Ag<sub>2</sub>SnAsS<sub>4</sub> (space group P1) was studied in DFT (r2SCAN), where its calculated band-gap energy equals 0.0 eV.
Y<sub>2</sub>Rh<sub>5</sub>GaB<sub>2</sub> (space group P4/mbm) was studied in DFT (r2SCAN), where its CIE L* equals 75, its colour parameter a* equals -2, its CIELAB b* equals 3 and its chroma C* equals 3.
Within r2SCAN+rVV10, SrGa<sub>2</sub>I<sub>8</sub> (space group C2/m) is found to have an electric field gradient (EFG) V<sub>zz</sub> at strontium nuclei of 1.78 ×10²¹ V/m², a η<sub>Q</sub>(Sr) of 0.74, a Sr quadrupolar coupling constant C<sub>Q</sub> (absolute value) of 13.2 MHz, a highest pure quadrupole resonance frequency of strontium of 2.09 MHz, an electric field gradient (EFG) V<sub>zz</sub> at gallium nuclei of -2.70 ×10²¹ V/m² and a η<sub>Q</sub>(Ga) of 0.15.
Y<sub>2</sub>FeIr<sub>3</sub>P<sub>4</sub> (space group P-4m2) was studied in DFT (r2SCAN), where its bare plasma frequency ω<sub>pl</sub> equals 2.05 eV, its RMS Fermi velocity equals 2.45 ×10⁵ m/s, its product of electrical resistivity ρ and carrier mean free path λ equals 33.7 ×10⁻¹⁶ Ω m², its lowest Drude plasma frequency equals 1.25 eV, its maximum plasma frequency equals 2.35 eV and its ρλ product along the best axis equals 26.7 ×10⁻¹⁶ Ω m².
Within r2SCAN+U, Mg<sub>30</sub>NiNbO<sub>32</sub> (space group P4/mmm) is found to have a Bader volume averaged over Mg sites of 4.5 Å³, a Bader volume averaged over Ni sites of 8.8 Å³, a Bader volume averaged over Nb sites of 13.7 Å³ and a Bader volume averaged over O sites of 13.9 Å³.
indium titanate (In<sub>2</sub>TiO<sub>5</sub>) (space group Pnma) was studied in r2SCAN shifted to the HSE06 gap, where its static index of refraction (electronic only) equals 2.13, its high-frequency dielectric constant ε<sub>∞</sub> equals 4.55, its real part of the complex refractive index at 589 nm equals 2.20, its birefringence Δn at long wavelengths equals 0.107, its birefringence Δn at 589 nm equals 0.113 and its Abbe no. equals 24.
Ni<sub>2</sub>O(BO<sub>3</sub>) (space group Pnma) was studied in r2SCAN+U, where its heat of formation equals -1.7 eV/atom.
K<sub>2</sub>TlCuF<sub>6</sub> (space group Fm-3m) was studied in DFT (r2SCAN), where its V/N equals 16 Å^3/atom.
Within DFT (r2SCAN), La<sub>2</sub>Cu<sub>3</sub>Ga (space group Imm2) is found to have a shortest Cu–Cu bond length of 2.43 angstrom, a distance between the nearest copper and gallium atoms of 2.44 angstrom and a distance between the nearest lanthanum and copper atoms of 3.15 angstrom.
Within r2SCAN+rVV10, BaSrHgSb<sub>2</sub> (space group Cmc2<sub>1</sub>) is found to have a ratio of bulk to shear moduli (K/G) of 1.73, a speed of longitudinal sound waves of 3.12 km s⁻¹, a S-wave velocity V<sub>S</sub> of 1.78 km s⁻¹, an average sound velocity of 1.98 km s⁻¹, a T<sub>Debye</sub> of 180 K and a minimum lattice thermal conductivity κ<sub>min</sub> of 0.35 W/m-K.
Within r2SCAN+rVV10, ordered HgTe0.25Se0.25S0.5 (space group #121) is found to have a density ρ of 7.79 g/cm3.
Tl6SBr4 (space group P4/mnc) was studied in r2SCAN+rVV10, where its Tl 6s orbital occupancy per atom equals 1.8, its VBM-referenced center of mass of the occupied Tl 6s partial DOS equals -4.37 eV, its Tl 6p orbital occupancy per atom equals 0.9, its S 3p orbital occupancy per atom equals 4.6, its VBM-referenced center of mass of the occupied S 3p partial DOS equals -1.81 eV and its Br 4p orbital occupancy per atom equals 5.3.